Formula & Symmetry & Case & Functional & Remark & Result \\
\hline
amorphous SiOCN with 11% H (modelled as Si40O40N18C10H14) & - & one HCl molecule, at one cell's lowest site, centred 2.7 Å from the nearest atom of the undisturbed glass, closest contact H to O 1.74 Å & PBE0-D3(BJ) on r2SCAN+rVV10 geometries & not checked against measurements; the glass is a bond-switching model; for the intact gas, which may also react with the glass & E(host + dissolved gas) − E(host) − E(free gas) -0.60 eV \\
the aqueous cleavage of the Si-Ge bond of SiH2(GeH3)-GeH3 (a cluster model of SiGe) by HF & - & 3 further explicit waters, etchant at 1 mol/L, associative path & B3LYP-D4/C-PCM & this method missed its lab check; ωB97M-V's barriers for Ge and SiGe are far above those from measured etch rates & ΔG at 25 °C from the lower to the upper of the two points defining the ωB97M-V barrier 111.0 kJ/mol \\
AlH3(NMe3) adsorbed on bare NiSi(010), in the setting Pnma, whose b is the shortest axis & - & undissociated, 0.89 molecules/nm² & rev-vdW-DF2 & not checked against measurements; may include a relaxation of the slab itself; the thin slab distorts; the surface is metastable, as it has a lower form; at best metastable, as a reacted form is lower in r2SCAN+rVV10 & adsorption energy E$_{ads}$ (negative = exothermic) -2.11 eV \\
a-InGaZnO$_{4}$ obtained at a quenching rate of 270 K ps⁻¹ & - & Zn atom (bonded to 4 O at 1.88 to 2.09 Å), non-defective cell, melt-quench realization 2 & r²SCAN & such values missed their lab check; a learned potential made the glass & ⁶⁷Zn quadrupolar coupling constant C_Q -27.7 MHz; EFG tensor asymmetry 0.56 \\
Ta(CO)$_{4}$ on Al-terminated Al$_{3}$Ta(110) & - & - & rev-vdW-DF2 & - & net QTAIM charge on the adsorbate -2.12 e; ΔΦ$_{ads}$ at an area of 1.4 nm² per adsorbate 0.84 eV; ω$_{max}$ of the adsorbate (harmonic) 1957 cm^-1 \\
Pd_6 on clean TiN(100) & - & putative global minimum, unreacted with the surface & RPBE & the same calculation in r2SCAN+rVV10 missed its lab check; a larger cell may hold a lower, longer shape & energy gain per atom on clustering of isolated adatoms (positive if clustering is favorable) 0.59 eV; ΔE for detaching one adatom to infinite separation on the surface 0.51 eV; cohesive energy per atom of the adsorbed cluster, including its bonding to the surface, vs. free atoms (positive = bound) 2.44 eV; energy required to break up into separate 4- and 2-atom clusters on the surface 0.86 eV; energy required to break up into separate 3- and 3-atom clusters on the surface 1.30 eV \\
H/Si(111) & - & reaction SiCl4(g) + H* → SiCl3* + HCl(g) (exchange with a surface group; the two bonds swap partners) at a surface Si atom, in-plane supercell area of 1.15 nm² & r2SCAN+rVV10 & not checked against measurements & barrier height ΔE‡ referenced to the adsorbed reactant state 2.67 eV; saddle-point energy relative to the reactant asymptote 2.39 eV; backward activation energy from the adsorbed product complex 2.05 eV; effective activation barrier E$_{eff}$ (maximum height of any state above any preceding state, desorption included) 2.67 eV \\
gas-phase oxidative addition MoCp(CO)(NO) + HI → MoHCpI(CO)(NO) & - & - & ωB97X-V & - & q(Mo) (Hirshfeld, reactant 1) 0.43 e \\
the gas-phase reaction Al(CH3)ClI → Al(CH3)Cl + I & - & - & PBE0-D3(BJ) & not checked against measurements & molar enthalpy of reaction at 298 K 337.8 kJ/mol; ΔS at 298 K and 1 bar 120 J/(mol K) \\
diniobium nitride & #162 & interstitial Al & r²SCAN & not checked against measurements; it pushes an atom of N off its site & Al defect formation energy (reference: elemental bulk Al) 4.96 eV \\
alpha-quartz silica & - & Tc-for-Si substitution, charge +2, spin 1/2, about C2 symmetry, nucleus: O with 1 Si at 1.73 Å and 1 Tc at 1.75 Å, 1.75 Å from the atom with the most spin, mean of 2 alike & r2SCAN on HSE06 geometries & in a test radical the isotropic part was over 25% off the all-electron value & Fermi contact hyperfine coupling a$_{iso}$ of ¹⁷O -9.49 MHz; A$_{dip}$(¹⁷O) (A∥ = A$_{iso}$ + 2A_dip) -14.2 MHz \\
gaseous NiCp2 & - & 10 Pa in 100 Pa of N2 & unimolecular rate theory on r2SCAN-D4//PBE0-D3(BJ) & the same calculation in ωB97M-V missed its lab check on main-group rates & upper-limit log10 k$_{tot}$ (k$_{tot}$ in s⁻¹), single-step unimolecular dissociation, all channels, 100 °C -31.5; upper-limit log10 k$_{tot}$ (k$_{tot}$ in s⁻¹), single-step unimolecular dissociation, all channels, 200 °C -20.6; upper-limit log10 k$_{tot}$ (k$_{tot}$ in s⁻¹), single-step unimolecular dissociation, all channels, 300 °C -13.5; upper-limit log10 k$_{tot}$ (k$_{tot}$ in s⁻¹), single-step unimolecular dissociation, all channels, 400 °C -8.5; lower bound on the temperature at which the total one-step unimolecular decomposition rate reaches 0.01 s⁻¹ 600 °C \\
reaction of HF$_{2}$⁻ with Ge(OSiH$_{3}$)$_{3}$-SiH$_{3}$ in water, breaking the Ge–Si bond (cluster model of native-oxide-covered SiGe) & - & plus 3 explicit H2O, etchant conc. 1 M, proceeding associatively & ωB97M-V/SMD//B3LYP-D4 & this method missed its lab check; the change with temperature is unreliable; B3LYP-D4 and ωB97M-V disagree, so the saddle may be misplaced; ωB97M-V's barriers for Ge and SiGe are far above those from measured etch rates & ΔG‡ at 80 °C (maximum rise in G from the reactants or any prior minimum) 176.4 kJ/mol; log10 k (Eyring, per bond, k in s⁻¹, 80 °C, 1 M etchant) -13.2 \\
divacancy formed by removing one W atom and an adjacent S atom from a freestanding 2H-WS$_{2}$ monolayer & - & - & rev-vdW-DF2 & such values missed their lab check & (+1/0) CTL above the VBM -0.25 eV; (+1/0) CTL below the CBM 2.12 eV; vacuum-aligned ε(+1/0) -6.18 eV; (0/-1) CTL above the VBM 1.18 eV; (0/-1) CTL below the CBM 0.68 eV; vacuum-aligned ε(0/-1) -4.75 eV \\
isolated neutral H–Te atom pair & - & lowest electronic state found, positive when Te carries the partial positive charge & scalar-relativistic r2SCAN & - & dipole moment at a separation of 0.25 Å -0.13 D; dipole moment at a separation of 0.3 Å -0.14 D; dipole moment at a separation of 0.35 Å -0.16 D; dipole moment at a separation of 0.4 Å -0.20 D; dipole moment at a separation of 0.45 Å -0.28 D; dipole moment at a separation of 0.5 Å -0.39 D \\
amorphous In-Ga-Zn-O (In:Ga:Zn = 1:1:4) & - & O atom (bonded to 1 Ga and 3 Zn; 2.94 Å from the defect) at an O vacancy holding two H (charge 0; as two H on metals; the missing O was bonded to 1 Ga and 2 Zn; nearest metals Zn at 1.8 Å, Zn at 1.9 Å, Ga at 2.4 Å, Zn at 3.3 Å and Ga at 3.3 Å) & HSE06 on r2SCAN geometries & such values missed their lab check; a learned potential made the glass; the sign means little, as η is near 1 & C_Q(¹⁷O) -2.49 MHz \\